Simulation summary

Compound & System & Functional & Remark & Result \\
\hline
a Si dangling bond (backed by two Si and one O) near the interface of Al2O3 on Si(001) & 0.6 Å into the Si from interface 2, the lower (001) face of Si against Al2O3, total charge 0, reaction: Si-F + H2O → Si-OH + HF & r2SCAN + harmonic transition-state theory & one path at one site in one model; an end point may not be fully relaxed; only H's modes are counted, with one too many at the saddle; no tunnelling; not checked against measurements & hydrogen/deuterium rate ratio of the forward reaction at 125 °C 1.4; hydrogen/deuterium rate ratio of the forward reaction at 400 °C 1.2 \\
regular N atom near the interface of nitrided SiO2 on the polar faces of 4H-SiC & 1.0 Å into the 4H-SiC from interface 2, the C face, (000-1), of 4H-SiC against nitrided SiO2, total charge +1, reaction: H in a bond of the channel → H on the interface's N & r2SCAN + harmonic transition-state theory & one path at one site in one model; the reactants have a lower arrangement; only H's modes are counted; no tunnelling; not checked against measurements & hydrogen/deuterium rate ratio of the forward reaction at 125 °C 2.9; hydrogen/deuterium rate ratio of the forward reaction at 400 °C 2.1 \\
SiO2 on a Si(001) substrate (model #3) & Si dangling bond (backed by three Si, a model of the Pb1 centre) near the interface, 1.0 Å into the Si from interface 1, total charge -1, reaction: Si-H → H in one of that atom's back bonds & r2SCAN + harmonic transition-state theory & one path at one site in one model; a carrier stays in the bands, so the reacting atoms have another charge; only H's modes are counted, with one too many at the saddle; no tunnelling; the same calculation in HSE06 missed its lab check & hydrogen/deuterium rate ratio of the forward reaction at 125 °C 1.2; hydrogen/deuterium rate ratio of the forward reaction at 400 °C 1.1 \\
a regular Al-O bond near the interface of Al2O3 on As-terminated In0.5Ga0.5As(001) & 1.7 Å into the amorphous Al2O3 from interface 1, the upper As-terminated (001) face of In0.5Ga0.5As against Al2O3, total charge 0, reaction: Al-O + H2 → Al-H + H-O & r2SCAN + harmonic transition-state theory & one path at one site in one model; may include a change elsewhere in the stack; only H's modes are counted; no tunnelling; not checked against measurements & hydrogen/deuterium rate ratio of the forward reaction at 125 °C 1.9; hydrogen/deuterium rate ratio of the forward reaction at 400 °C 1.9; kinetic isotope effect on the reverse rate constant, kH/kD, at 125 °C 3.6; kinetic isotope effect on the reverse rate constant, kH/kD, at 400 °C 2.3 \\
regular Ga-O bond near the interface of amorphous SiO2 on β-Ga2O3(-201) & 0.0 Å into the β-Ga2O3 from interface 1, total charge 0, reaction: Ga-O + HF → Ga-F + H-O & r2SCAN + harmonic transition-state theory & one path at one site in one model; a route with other bond changes is lower; may include a change elsewhere in the stack; only H's modes are counted, with one too many at the saddle; no tunnelling; not checked against measurements & hydrogen/deuterium rate ratio of the forward reaction at 125 °C 1.8; hydrogen/deuterium rate ratio of the forward reaction at 400 °C 1.4; kinetic isotope effect on the reverse rate constant, kH/kD, at 125 °C 2.2; kinetic isotope effect on the reverse rate constant, kH/kD, at 400 °C 1.6 \\
SiO2 on Si0.5Ge0.5(001) pseudomorphic to Si & Si dangling bond (backed by two Si and one Ge, a centre of the Pb family) near the interface, 0.9 Å into the Si0.5Ge0.5 from interface 1, total charge 0, reaction: Si-H + H2O → Si-OH + H2 & r2SCAN + harmonic transition-state theory & one path at one site in one model; the reactants have a lower arrangement; only H's modes are counted; no tunnelling; not checked against measurements & hydrogen/deuterium rate ratio of the forward reaction at 125 °C 4.5; hydrogen/deuterium rate ratio of the forward reaction at 400 °C 2.6 \\
near-interface O vacancy in HfO2/SiO2/strained Si0.5Ge0.5(001) (in-plane lattice constant of Si) & 1.1 Å into the amorphous SiO2 from interface 1, the upper (001) face of Si0.5Ge0.5 against SiO2, total charge 0, reaction: Si-Si + H2O → Si-OH + H-Si & r2SCAN + harmonic transition-state theory & one path at one site in one model; may include a change elsewhere in the stack; only H's modes are counted, with one too many at the saddle; no tunnelling; not checked against measurements & hydrogen/deuterium rate ratio of the forward reaction at 125 °C 1.4; hydrogen/deuterium rate ratio of the forward reaction at 400 °C 1.2; kinetic isotope effect on the reverse rate constant, kH/kD, at 125 °C 0.6; kinetic isotope effect on the reverse rate constant, kH/kD, at 400 °C 0.8 \\
threefold-coordinated N with a dangling bond (bonded to three Ga) near Si3N4/Al0.25Ga0.75N interfaces on polar Al0.25Ga0.75N faces & 0.9 Å into the Al0.25Ga0.75N from interface 2, the N face, (000-1), of Al0.25Ga0.75N against Si3N4, total charge 0, reaction: N-H → bare N + H on a nearby anion & r2SCAN + harmonic transition-state theory & one path at one site in one model; only H's modes are counted; no tunnelling; not checked against measurements & hydrogen/deuterium rate ratio of the forward reaction at 125 °C 3.8; hydrogen/deuterium rate ratio of the forward reaction at 400 °C 2.3; kinetic isotope effect on the reverse rate constant, kH/kD, at 125 °C 3.5; kinetic isotope effect on the reverse rate constant, kH/kD, at 400 °C 2.2 \\
interfacial Ge dangling bond (Si₂Ge back-bonds) at SiO2 on unstrained Si0.75Ge0.25(001) & 0.9 Å into the Si0.75Ge0.25 from interface 1, total charge 0, reaction: Ge• + H2O → Ge-OH + H & r2SCAN + harmonic transition-state theory & one path at one site in one model; the released atom ends up bonded, not free; only H's modes are counted; no tunnelling; not checked against measurements & hydrogen/deuterium rate ratio of the forward reaction at 125 °C 6.7; hydrogen/deuterium rate ratio of the forward reaction at 400 °C 3.1; kinetic isotope effect on the reverse rate constant, kH/kD, at 125 °C 2.1; kinetic isotope effect on the reverse rate constant, kH/kD, at 400 °C 1.7 \\
interfacial Ge dangling bond (O₂Ge back-bonds) at the Ge(001)/GeO2 interface, structural model 2 & 1.1 Å into the amorphous GeO2 from interface 1, total charge 0, reaction: Ge-H + H′2 → Ge-H′ + HH′ & r2SCAN + harmonic transition-state theory & one path at one site in one model; only H's modes are counted; no tunnelling; not checked against measurements & hydrogen/deuterium rate ratio of the forward reaction at 125 °C 2.6; hydrogen/deuterium rate ratio of the forward reaction at 400 °C 2.3; kinetic isotope effect on the reverse rate constant, kH/kD, at 125 °C 3.1; kinetic isotope effect on the reverse rate constant, kH/kD, at 400 °C 2.4 \\
O vacancy near the SiO2/GaN interface, polar faces of GaN & 5.5 Å into the amorphous SiO2 from interface 2, the N face, (000-1), of GaN against SiO2, total charge 0, reaction: Si-Si + H2 → Si-H + H-Si & r2SCAN + harmonic transition-state theory & one path at one site in one model; may include a change elsewhere in the stack; only H's modes are counted; no tunnelling; not checked against measurements & hydrogen/deuterium rate ratio of the forward reaction at 125 °C 1.7; hydrogen/deuterium rate ratio of the forward reaction at 400 °C 1.8; kinetic isotope effect on the reverse rate constant, kH/kD, at 125 °C 2.7; kinetic isotope effect on the reverse rate constant, kH/kD, at 400 °C 1.9 \\
a Si dangling bond (backed by three Si) near the interface of HfSiO4 on Si(001) & 0.5 Å into the Si from interface 2, the lower (001) face of Si against HfSiO4, total charge -1, reaction: Si-H → H in one of that atom's back bonds & r2SCAN + harmonic transition-state theory & one path at one site in one model; a carrier stays in the bands, so the reacting atoms have another charge; only H's modes are counted; no tunnelling; the same calculation in HSE06 missed its lab check & hydrogen/deuterium rate ratio of the forward reaction at 125 °C 1.7; hydrogen/deuterium rate ratio of the forward reaction at 400 °C 1.5; kinetic isotope effect on the reverse rate constant, kH/kD, at 125 °C 1.4; kinetic isotope effect on the reverse rate constant, kH/kD, at 400 °C 1.4 \\
Sb_2O≡Ga• centre near the interface of Al2O3 on Ga-terminated GaSb(001) & 0.2 Å into the GaSb from interface 1, the upper cation-terminated (001) face of GaSb against Al2O3, total charge +1, reaction: Ga-H + H on an anion → bare Ga + H2 & r2SCAN + harmonic transition-state theory & one path at one site in one model; the reactants have a lower arrangement; only H's modes are counted, with one too many at the saddle; no tunnelling; not checked against measurements & hydrogen/deuterium rate ratio of the forward reaction at 125 °C 2.0; hydrogen/deuterium rate ratio of the forward reaction at 400 °C 1.4 \\